Computed values

Calculations on hydrogen interstitial defect in amorphous In-Ga-Zn oxide of metal composition In:Ga:Zn = 2:1:2 (S6 (161-atom structural model)) with r2SCAN + transition-state theory (remark: a learned potential made the glass; the activation energy is too high, to judge by measurements) yield an activation energy of the defect's diffusivity (charge +1, 100 to 400 °C) of 1.16 eV.
With HISS + transition-state theory with r2SCAN prefactors, we obtain for H_i in amorphous SnO2 (S5 (156-atom structural model)) (remark: a learned potential made the glass; the activation energy is too high, to judge by measurements on In-Ga-Zn oxides) an activation energy of the defect's diffusivity (charge +1, 100 to 400 °C) of 1.21 eV and a log10 of the diffusivity's Arrhenius prefactor in cm²/s (charge +1, 100 to 400 °C) of -1.2.
With HSE06 + transition-state theory with r2SCAN prefactors, we obtain for interstitial H in amorphous In-Si-Zn oxide (In:Si:Zn = 3:1:2) (145-atom sample no. 4) (remark: a learned potential made the glass; the activation energy is too high, to judge by measurements on In-Ga-Zn oxides) an activation energy of the defect's diffusivity (charge +1, 100 to 400 °C) of 1.13 eV and a log10 of the diffusivity's Arrhenius prefactor in cm²/s (charge +1, 100 to 400 °C) of -1.4.
With HISS + transition-state theory with r2SCAN prefactors, we obtain for hydrogen interstitial defect in amorphous In-Al-Zn oxide of metal composition In:Al:Zn = 3:1:2 (S6 (154-atom structural model)) (remark: a learned potential made the glass; the activation energy is too high, to judge by measurements on In-Ga-Zn oxides) an activation energy of the defect's diffusivity (charge +1, 100 to 400 °C) of 1.10 eV and a log10 of the diffusivity's Arrhenius prefactor in cm²/s (charge +1, 100 to 400 °C) of -1.5.